Within PBE0-D3(BJ)//ωB97X-D3(BJ), the gas-phase dissociative ionization e⁻ + YCl3(SMe2) → YCl2(SMe2) + Cl⁺ + 2 e⁻ (remark: not checked against measurements) is found to have a thermochemical reaction threshold ΔE(0 K) of 18.64 eV.

Within r2SCAN-D4//ωB97X-D3(BJ), gaseous C2HF3 (name: trifluoroethylene) is found to have an IP_ad of 9.64 eV.

O diffusing interstitially in 4H-carborundum (space group P63mc) (path: the lowest for long-range travel within one plane, charge -2) was studied in DD-r2SCAN (remark: unreliable, as a carrier is only weakly bound; not checked against measurements), where its lowest eigenvalue of the saddle-point elastic dipole tensor relative to the orientation-averaged ground state (positive for lattice expansion) equals -5.3 eV, its middle eigenvalue of ΔP = P_saddle − ⟨P_ground state⟩, with ⟨ ⟩ the average over orientations (positive for lattice expansion) equals -0.1 eV and its max. principal value of the migration dipole tensor, transition state minus orientational average of the ground state (> 0 for expansion) equals 13.2 eV.

An O vacancy in sinoite (disilicon dinitride oxide) (ground-state configuration in each charge state) was studied in r2SCAN (remark: not checked against measurements), where its transition level ε(0/-) measured from the VBM equals 5.02 eV, its pressure coefficient of ε(0/-1) − E_V equals 30 meV/GPa and its pressure derivative of the (0/-1) level depth below the conduction-band minimum equals 36 meV/GPa.

Within collision-limit rate theory on PBE0-D3(BJ)//ωB97X-D3(BJ), gas-phase protolytic ligand exchange between Al(CH3)2Cl and HN(CH3)2 forming Al(N(CH3)2)(CH3)2 and HCl (remark: the same calculation in ωB97M-V missed its lab check on rates; no saddle was found, and the real rate may be far lower; the pair may be trapped as a complex) is found to have a log10 of an upper bound on the high-pressure-limit rate coefficient in cm³ molecule⁻¹ s⁻¹ at 100 °C of -21.8, a log10 of an upper bound on the high-pressure-limit rate coefficient in cm³ molecule⁻¹ s⁻¹ at 200 °C of -19.5, a log10 of an upper bound on the high-pressure-limit rate coefficient in cm³ molecule⁻¹ s⁻¹ at 300 °C of -18.0 and a log10 of an upper bound on the high-pressure-limit rate coefficient in cm³ molecule⁻¹ s⁻¹ at 400 °C of -16.9.

Within ωB97M-V//ωB97X-D3(BJ), formation of rearranged RuH2(CO)3⁺ from RuH2(CO)4 by electron impact in the gas phase (other products: CO + 2e⁻) (remark: not checked against measurements; far from the other functionals) is found to have a thermochemical reaction threshold ΔE(0 K) of 9.17 eV.

Within ωB97M-V//ωB97X-D3(BJ), the gas-phase dissociation ZnMe(iPr)⁺ → ZnMe + iPr⁺ (remark: not checked against measurements; unsure, as CCSD(T) disagrees) is found to have a ΔE_diss(0 K) of 1.85 eV.

Within ωB97X-D3(BJ), gaseous BMe2(NSi2H6) (name: (disilylamino)dimethylborane) is found to have a Hirshfeld charge on B of 0.20 e, a Hirshfeld charge q(CH3) of each methyl ligand of -0.05 e and a Hirshfeld charge on the disilylamido ligand of -0.11 e.

[Zn(C2H4NO2)(OH)(H2O)3] in water (octahedral, singlet, ligand bound by 1 amine N and 1 carboxyl O; ligand, in any protonation state: glycinate) was studied in ωB97M-V/SMD//B3LYP-D4 with no outer waters, where its IAO charge on Zn equals 1.53 e, its intrinsic atomic orbital charge on the glycinate ligand equals -0.82 e, its average IAO charge per water ligand equals 0.04 e, its OH ligand charge (IAO) equals -0.85 e and its max q_IAO(H) equals 0.425 e.

Within r2SCAN+rVV10, SiMe3(OEt) adsorbed on amorphous SiO2 with 4.1 Si-CH3 per nm² (coverage 0.69 × 10¹⁴ cm⁻², molecular state) (remark: not checked against measurements; one small patch, and a learned potential made the glass) is found to have a binding energy to the surface (negative if bound) of -0.58 eV.

gaseous BaF⁻ (singlet, anion of: barium monofluoride) was studied in ωB97X-D3(BJ), where its Hirshfeld charge on Ba equals -0.49 e and its Hirshfeld charge on F equals -0.51 e.

Within r2SCAN with HSE06 band edges, C replacing O in alpha-aluminum(III) oxide (remark: the host's gap may be too narrow) is found to have a transition level ε(0/-) measured from the VBM of 3.93 eV, a transition level ε(0/-) measured down from the CBM of 4.18 eV, a transition level ε(-/2-) measured from the VBM of 5.85 eV and a transition level ε(-/2-) measured down from the CBM of 2.26 eV.

Within r2SCAN ΔSCF on r2SCAN+rVV10 geometries, a surface Ru atom (bonded to H and 9 Ru; level with the adsorbate-free surface's top heavy atom; one of 6 alike) beside reacted AsH3 (split into As (on Ru) and 3 × H (on Ru)) on pristine ruthenium (0001) substrate (adsorbate coverage of 0.99 per nm²) (remark: its lab check passed, but had no case like this; other products may be lower) is found to have a Ru 3d5/2 core-electron binding energy (CEBE) from E_F on a scale anchored to one measured line of 279.70 eV, a Ru 3d5/2 core-level shift with respect to the substrate line of -0.30 eV, an initial-state contribution to the Ru 3d5/2 core-level shift relative to the substrate peak of -0.23 eV and a final-state component of the Ru 3d5/2 CLS (referenced to the substrate line) of -0.07 eV.

H2O* dissociation to OH* + H* on O/Rh(111) with 7.9 O atoms/nm² (simulation cell of 1.01 nm² in the surface plane) was studied in harmonic transition-state theory on rev-vdW-DF2 (remark: this method missed its lab check on clean surfaces' barriers; the layer rearranges into a higher form than its reference, and a lower one may exist; the barrier may be too high, as the path starts above the reactants' lowest state; the search may have missed a lower arrangement of the layer), where its log10(k_f/s⁻¹) at 200 °C equals -6.8, its log10(k_f/s⁻¹) at 300 °C equals -3.3, its log10(k_f/s⁻¹) at 400 °C equals -0.9 and its log10(k_rev/s⁻¹) at 300 °C, per site at unit coverages equals 5.2.

An O atom (bonded to 1 Ga and 2 Zn; 3.37 Å from the defect) at interstitial H (charge -1; as a hydroxyl; nearest metals Ga at 2.4 Å, Zn at 2.5 Å, Zn at 2.5 Å, Zn at 2.6 Å and Zn at 3.0 Å) in a-GaZnO (Ga:Zn = 1:2) was studied in HSE06 on r2SCAN geometries (remark: such values missed their lab check; a learned potential made the glass; it may ionize in a larger cell; metals trap two of the electrons, and in HSE06 such forms are almost never as stable as charge +1), where its ¹⁷O quadrupole coupling constant (C_Q) equals 4.90 MHz.

Within LAK on r2SCAN geometries, an In atom (bonded to 6 O; 3.23 Å from the defect) at interstitial H (charge -1; as H on metal; nearest metals In at 1.8 Å, In at 2.1 Å, Zn at 2.3 Å, In at 3.2 Å and In at 3.3 Å) in amorphous In-Ga-Zn oxide (In:Ga:Zn = 5:1:3) (remark: such values missed their lab check, which had only other elements; a learned potential made the glass; usually not the lowest form at this charge; includes a lasting rearrangement of the glass) is found to have a nuclear quadrupole interaction constant C_Q(¹¹⁵In) of 107 MHz.

Within LDA on rescaled PBEsol geometries, the step along [1-11] on the (110) surface of WSi2 (C11b structure, unreconstructed, one layer high, from the vicinal (3 2 -1) surface with terraces 9.8 Å wide, third lowest-energy edge termination in PBEsol at midway chemical potentials, whose least coordinated atom is W with 5 neighbours, with 1 fewer Si atom per period than the crystal and its terraces would have) (remark: such dipoles came out smaller than the few measured ones) is found to have a step dipole moment per repeat unit (positive when it reduces the work function) of 0.300 D.

The initial uptake of tetrakis(dimethylamido)zirconium after the inhibitor bis(dimethylamino)dimethylsilane (100 Pa; a full layer wherever it stays) on bare TiN(100) versus hydroxylated monoclinic ZrO2(-111), with 4.5 bridging OH per nm² (precursor pressure at the surface 10 Pa) was studied in transition-state theory on optB88-vdW//r2SCAN+rVV10 (no better than guessing on published processes) (remark: r2SCAN+rVV10 missed its lab check on sticking probabilities; first steps on ideal surfaces, not a film's selectivity; this approach missed its lab check on selectivity; uptake on TiN(100) is rough; uptake on ZrO2 may be too low), where its lg of the uptake rate on TiN(100) relative to that on ZrO2, at 150 °C equals 15.9 and its lg of the uptake rate on TiN(100) relative to that on ZrO2, at 250 °C equals 12.9.

an ordinary bond between two Si atoms close to where nitrided SiO2 meets the (001) face of silicon (1.2 Å into the Si from interface 1, total charge 0, reaction: Si-Si + HCl → Si-Cl + H-Si) was studied in r2SCAN (remark: one path at one site in one model; a route with other bond changes is lower; more than one step, with one saddle converged; not checked against measurements), where its transition-state energy, E_TS, with the bare neutral site and HCl in the gas phase as the energy zero equals 1.49 eV.

V_In + H near the interface of a-HfO2 on a-In2O3 (z = 3.0 Å into amorphous In2O3, with z = 0 at interface 1) was studied in HISS (remark: one site in one model; includes a wider rearrangement of the stack; a broken-symmetry spin state; its depth differs with its charge; the same calculation in HSE06 missed its lab check), where its +3/0 trap level above the valence band edge of amorphous In2O3 equals 1.47 eV.

Within PBE0-D3(BJ) on r2SCAN+rVV10 geometries, the reaction Zr-O + H2 → Zr-H + H-O of one molecule with one Zr-O bond in amorphous ZrO2 (at one 2.13 Å bond picked as typical, with the attacked Zr bonded to 6 O, and the leaving O to 3 Zr at angles of 110° and 143° to the bond) (remark: not checked against measurements; a learned potential made the glass; other bonds change too; the search is unsure in glasses with a metal) is found to have an encounter complex energy relative to the infinitely separated molecule and glass of 1.43 eV.

Within r2SCAN+rVV10, the reaction Si-H + H2O → Si-OH + H2 of one molecule with one Si-H bond in H12Si108 model of a-Si:H with 10% H (at one 1.5 Å bond picked as typical, with the attacked Si bonded to 2 H and 2 Si, and the leaving H to 1 Si, with the molecule beside it, before it reacts) (remark: a learned potential made the glass) is found to have a separation between the Si under attack and the departing H of 1.50 Å, a separation between the Si under attack and the incoming molecule's O of 3.27 Å, a separation of the migrating hydrogen from the molecule-derived oxygen of 0.97 Å and a distance d between the departing hydrogen and the hydrogen being transferred of 1.73 Å.

Within rev-vdW-DF2, adsorbed cyclo-C(CH2CH3)CH2CH2CH2CH on the (111) surface of nickel is found to have a minimum adsorbate–surface C–Ni distance of 2.04 Å and a length of the longest C-C bond within the adsorbed species of 1.54 Å.

Within r2SCAN, interstitial C next to interstitial H in diamond cubic Si (space group Fd-3m) (charge -1, C1 symmetry, local vibrational mode: the 5th highest of 6) is found to have a change in harmonic wavenumber when the defect's carbon-12 atom is replaced by carbon-13 of -19.2 cm^-1 and a Δω_harm (²⁸Si→³⁰Si, one Si at 1.88 Å from defect C) of -4.0 cm^-1.

the aqueous In(OH)2(H2O)-PH2 + HF2⁻ reaction (In–P cleavage, InP cluster model) (3 additional explicit waters, etchant concentration 1 mol/L, via initial coordination of the entering group to the metal) was studied in r2SCAN-D4/SMD//B3LYP-D4 (remark: this method missed its lab check; includes the metal's uptake of water; the metal may hold too few waters), where its Gibbs free energy of the reactant complex relative to the separated reactants at 25 °C equals -30.3 kJ/mol, its free energy of the In–F bond-forming transition state TS1 relative to the isolated reactants at 25 °C equals -6.7 kJ/mol, its G(first intermediate) − G(separated reactants) at 25 °C (intermediate with the bond intact and a new non-water group on the metal) equals -42.3 kJ/mol, its ΔG(separated reactants → TS2) at 25 °C (H transfer) equals 24.7 kJ/mol, its free energy of intermediate 2, with the bond unbroken and a new non-aqua ligand on the metal centre, relative to the isolated reactants at 25 °C equals -5.5 kJ/mol and its ΔG(TS3, In–P cleavage) vs. separated reactants at 25 °C equals 5.2 kJ/mol.

the reaction AlF3(CO)(g) + e⁻ → AlF2(CO)⁺(g) + F⁻(g) + e⁻ was studied in PBE0-D3(BJ)//ωB97X-D3(BJ) (remark: not checked against measurements), where its thermochemical reaction threshold ΔE(0 K) equals 10.88 eV.

CH3CHO adsorbed on W(110) was studied in rev-vdW-DF2, where its change in zero-point energy upon adsorption equals 0.01 eV, its net charge of the adsorbed species by Bader analysis equals -1.01 e, its ΔΦ upon adsorption (1 adsorbate per 1.14 nm²) equals -0.41 eV and its highest adsorbate normal-mode frequency (harmonic approximation) equals 3027 cm^-1.

Within transition-state theory on rev-vdW-DF2//r2SCAN+rVV10, the reaction H* + H* → H2(g) (recombinative desorption) at two bonded surface atoms (Ga-H and N-H) on otherwise clean GaN(10-10) surface (1.32 nm² slab cell) (remark: r2SCAN+rVV10 missed its lab check on barriers) is found to have a log10 of the rate constant in s⁻¹ at 700 °C of 1.6, a log10 of the rate constant in s⁻¹ at 900 °C of 3.7 and a log10 of the rate constant in s⁻¹ at 1100 °C of 5.1.

An O atom (bonded to 3 In and 1 Zn; 3.13 Å from the defect) at interstitial H (charge -1; as H on metal; nearest metals Zn at 1.7 Å, In at 2.0 Å, Ga at 2.7 Å, In at 3.2 Å and In at 3.3 Å) in amorphous multicomponent oxide with In, Ga and Zn cations in a mole ratio of 2:1:1 was studied in HSE06 on r2SCAN geometries (remark: such values missed their lab check; a learned potential made the glass; usually not the lowest form at this charge), where its ¹⁷O quadrupole coupling constant (C_Q) equals 1.83 MHz.

the aqueous conversion of [Sn(OH)4(H2O)2] and C3H4O4 into [Sn(C3H2O4)(OH)2(H2O)2] with elimination of 2 H2O (ligand, in any protonation state: malonate) was studied in ωB97M-V/SMD//B3LYP-D4 with 12 explicit outer waters plus a DLPNO-CCSD(T) correction found without them (remark: not checked against measurements, and ωB97M-V/SMD's mean absolute error on binding constants is 1.8 log units), where its decimal logarithm of the equilibrium constant K at 25 °C equals 6.8.

Within optB86b-vdW on r2SCAN geometries, Al dissolved in titanium diboride (TiB2) (space group P6/mmm) (rich limits from the elemental reference phases or the onset of spontaneous vacancy formation, neglecting secondary compound phases) (remark: not checked against measurements; may not be converged with the cell's size; this route is in doubt) is found to have an equilibrium interstitial diffusion activation energy Q in the Ti-rich limit, measured from its lowest-energy site of 8.59 eV and an equilibrium interstitial diffusion activation energy Q in the B-rich limit, measured from its lowest-energy site of 11.42 eV.

Within CCSD(T)//ωB97X-D3(BJ), the gas-phase dissociative ionization e⁻ + SiF3(OiPr) → SiF3 + OiPr⁺ (rearranged) + 2 e⁻ (remark: not checked against measurements) is found to have a thermochemical reaction threshold ΔE(0 K) of 11.24 eV.